DFT results

Compound & System & Theory & Remark & Log10 of the uptake rate on Ru(0001) over that on SiOCH (250 °C) & Log10 of the uptake rate on Ru(0001) over that on SiOCH (350 °C) \\
\hline
bare Ru(0001) versus methylated amorphous SiO2 (a model of SiOCH), with 2.8 Si-CH3 and 1.4 OH per nm² & initial uptake of (2,4-dimethylpentadienyl)(ethylcyclopentadienyl)ruthenium with no inhibitor, precursor at 10 Pa & transition-state theory on rev-vdW-DF2//r2SCAN+rVV10 (no better than guessing on published processes) & this method missed its lab check on sticking probabilities; first steps on ideal surfaces, not a film's selectivity; one patch of a glass that a learned potential made; the slab may have a lower form; this approach missed its lab check on selectivity; uptake on Ru(0001) may be too high; uptake on SiOCH may be too low & 10.9 & 9.7 \\